First-principles data

Ca2As3PN8 in P1 / DFT-PBEsol / CBM effective mass: 0.45 m_e
SnGe2N4 in Imma / DFT (LDA) / CBM effective mass: 0.17 m_e
CsVOCl4 in C2 / mBEEF (remark: doubtful) / CBM effective mass: 4.34 m_e
BaSr5Zr6O18 in P-6m2 / DFT-PBEsol / CBM effective mass: 0.64 m_e
Be2SSe in I-42d / mTASK (remark: doubtful) / CBM effective mass: 0.34 m_e
CsRbLi2S2 in P4mm / DFT-r2SCAN (remark: doubtful) / CBM effective mass: 0.52 m_e
Pb3MgGeTe5 in R3m / DFT-r2SCAN / CBM effective mass: 0.16 m_e
YLuAl2O6 in R-3 / DFT (LDA) / CBM effective mass: 0.44 m_e
RbCsMgBr3Cl in Imm2 / DFT-PBEsol / CBM effective mass: 0.36 m_e
MgZn2Cd2Te5 in P1 / DFT-PBEsol / CBM effective mass: 0.09 m_e
GaAlS3 in R32 / DFT (LDA) / CBM effective mass: 0.44 m_e
BaInAs in P3m1 / AK13 / CBM effective mass: 0.39 m_e